Calculated properties

Crystal & System & Functional & Remark & Height of the monolayer's topmost atom above that of the uncoated surface, excluding hydrogen atoms [Å] \\
\hline
clean TiN(100) surface & ordered monolayer of the thiol C10H5F17S (R-SH → RS* + ½ H2, R = 1H,1H,2H,2H-perfluorodecyl), 3.74 molecules per nm², 2 per cell & rev-vdW-DF2 & this kind of calculation missed its lab check & 15.0 \\
clean Cu$_2$O(111) surface & ordered monolayer of the sulfonic acid C6H6O3S (R-SO3H → RSO3* + H*, R = phenyl, H* on a surface anion), 4.84 molecules per nm², 3 per cell & rev-vdW-DF2 & this kind of calculation missed its lab check; a non-stoichiometric surface may be more stable; not every molecule is bonded to the surface; protons moved, so the layer isn't quite the equation's product; includes a rearrangement of the surface & 6.8 \\
bare Cu(111) surface & ordered monolayer of the phosphonic acid C6H7O3P (R-PO(OH)2 → RPO3* + H2, R = phenyl), 3.64 molecules per nm², 1 per cell & rev-vdW-DF2 & this kind of calculation missed its lab check & 6.6 \\
bare Co(0001) surface & ordered monolayer of the sulfonic acid C18H38O3S (R-SO3H → RSO3* + ½ H2, R = octadecyl), 3.17 molecules per nm², 1 per cell & rev-vdW-DF2 & this kind of calculation missed its lab check & 15.9 \\
bare rutile SnO2(110) & ordered monolayer of the phosphonic acid C18H39O3P (R-PO(OH)2 → RPO3H* + H*, R = octadecyl, H* on a surface anion), 3.11 molecules per nm², 2 per cell & rev-vdW-DF2 & this kind of calculation missed its lab check; sensitive to the slab's thickness; a proton has passed between the heads, so the equation gives their average form & 14.5 \\
bare Ru(0001) surface & ordered monolayer of the alcohol C12H26O (R-OH → RO* + ½ H2, R = dodecyl), 4.54 molecules per nm², 2 per cell & rev-vdW-DF2 & this kind of calculation missed its lab check & 13.6 \\
α-quartz SiO2(0001) with 9.7 geminal silanols per nm² & ordered monolayer of the aminosilane C8H21NSi (O-H* + R-SiMe2(NMe2) → O-SiMe2R* + HNMe2, R = butyl), 1.95 molecules per nm², 2 per cell & rev-vdW-DF2 & this kind of calculation missed its lab check & 4.3 \\
bare Pt(111) & ordered monolayer of the thiol C6H6S (R-SH → RS* + ½ H2, R = phenyl), 3.75 molecules per nm², 1 per cell & rev-vdW-DF2 & this kind of calculation missed its lab check & 5.2 \\
bare W(110) surface & ordered monolayer of the sulfonic acid C4H10O3S (R-SO3H → RSO3* + ½ H2, R = butyl), 4.72 molecules per nm², 1 per cell & rev-vdW-DF2 & this kind of calculation missed its lab check & 7.1 \\
bare Mo(110) surface & ordered monolayer of the alkyne C6H10 (R-C≡CH → RCC* + ½ H2, R = butyl), 4.09 molecules per nm², 2 per cell & rev-vdW-DF2 & this kind of calculation missed its lab check & 5.9 \\
surface-hydroxylated alpha-Al$_2$O$_3$(0001) with bridged OH groups at an areal density of 15.3 nm⁻² & ordered monolayer of the aminosilane C15H35NSi (O-H* + R-SiMe2(NMe2) → O-SiMe2R* + HNMe2, R = undecyl), 2.04 molecules per nm², 2 per cell & rev-vdW-DF2 & this kind of calculation missed its lab check & 9.6 \\
bare monoclinic HfO2(-111) & ordered monolayer of the thiol C18H38S (R-SH → RS* + H*, R = octadecyl, H* on a surface anion), 2.29 molecules per nm², 1 per cell & rev-vdW-DF2 & this kind of calculation missed its lab check & 10.4 \\